Computed values

an As vacancy with added 2 F near the interface of Al2O3 on Ga-terminated GaAs(001), 1.7 Å into the GaAs from interface 1, the upper cation-terminated (001) face of GaAs against Al2O3 by r²SCAN (remark: one site in one model; the defect moves or rebonds away from this site; includes a wider rearrangement of the stack; a lower state of another sort isn't counted; not checked against measurements) -> binding energy (positive if bound) relative to 2 separate atoms of interstitial F 8.4 Å into the GaAs (Fermi level at the VBM of GaAs) 4.71 eV, binding energy (positive if bound) relative to 2 separate atoms of interstitial F 8.4 Å into the GaAs (Fermi level at mid-gap of GaAs) 3.86 eV
hydroxylated monoclinic HfO2(-111) surface (terminal OH 2.3 nm⁻², bridging OH 2.3 nm⁻²) after adding HCl at 0.8 nm⁻², recoil ejection of H2O from the surface, H2O launched as a whole along the outward normal, its O having 1 bond to surface Hf and lying 0.59 Å below the outermost atom, 1.31 nm² surface cell, T = 0 K by RPBE on r2SCAN geometries (remark: not checked against measurements) -> frozen-atom removal energy (to take neutral H2O far away with every atom frozen) 1.17 eV
SiH3SiH2 adsorbed on Si-terminated CoSi2(111) precovered with 3.4 (EtCp) per nm², 1.49 nm² cell by optB88-vdW//rev-vdW-DF2 (remark: the same calculation in rev-vdW-DF2 missed its lab check on clean surfaces; a bond is so stretched that an adsorbate may be little more than its pieces; the layer has a lower arrangement that the search missed; the clean surface was searched harder than the layer; the clean surface's cell may differ in width) -> change in adsorption energy from the clean surface (positive if weaker) 0.81 eV
rhodium at the coincidence-lattice interface of copper (111) with the (0001) face of β-phase Si3N4, solute at the most stable interstitial site, one per 0.50 nm², 9:1 coincidence cell, 0° rotation, Si3N4 strained by -0.3% and -0.3% by r²SCAN (remark: not checked against measurements; an idealized interface, with no sites tried inside the Si3N4) -> segregation energy from a substitutional site in bulk Cu (negative if bound) 0.65 eV